Calculated properties

crystal  space group  case  functional  result
Hf32O15N32  P1  -  DFT (r2SCAN)  G-modulus 106 GPa; Young's modulus (Y) 276 GPa
Ti5As4  P63/mcm  -  DFT (r2SCAN)  G-modulus 71 GPa; Young's modulus (Y) 182 GPa
orthorhombic MgAl2Si2O8  Cmce, orthorhombic  -  a fit to the RPA's screening (on r2SCAN's bands)  screening wave vector 1.49 Å⁻¹
Ti2AlGe3  Amm2  -  DFT (r2SCAN)  atomic volume 16 Å³/atom
trigonal Ca4Cd5O8(OH)F  P-3m1, trigonal  (0001) slab  r2SCAN+rVV10  ionization energy (IE) calculated with a semilocal XC functional 6.72 eV; CBM depth below vacuum (semi-local functional) 5.33 eV
tetragonal Ti10V2Mo4N15  I4/mmm, tetragonal  -  DFT (r2SCAN)  E_form -1.5 eV/atom
cubic ordered BaSn0.5Ge0.5O3  Fm-3m, cubic  -  DFT (r2SCAN)  density 7.20 g cm⁻³; decomposition energy (negative if stable) 84 meV per atom; cohesive energy 5.22 eV/atom
Ni3Mn3V4O16  C2221  -  r2SCAN+U (on a learned potential's structures, which DFT didn't relax again where its forces were small, with any size correction from that potential's own relaxations)  interstitial Cu migration barrier along the lowest-energy path 2.28 eV
rhombohedral Cs3Ga13As10  R-3, rhombohedral  -  DFT (r2SCAN)  E_form -0.4 eV/atom
orthorhombic AgHg  Pmma, orthorhombic  -  DFT-PBEsol  compression modulus 95 GPa
monoclinic Cs2NH2  C2, monoclinic  (11-2) slab  r2SCAN+rVV10  E_surf 0.1 J m⁻²
cubic bismuth sesquioxide (Bi2O3)  Fd-3m, cubic  F on the O site (F_O)  r2SCAN+rVV10, against HSE06's band edges  EC − ED of the dopant 0.97 eV; acceptor ionization energy ΔEA from the valence band edge 2.82 eV; depth of the deepest CTL from the closest band edge 0.97 eV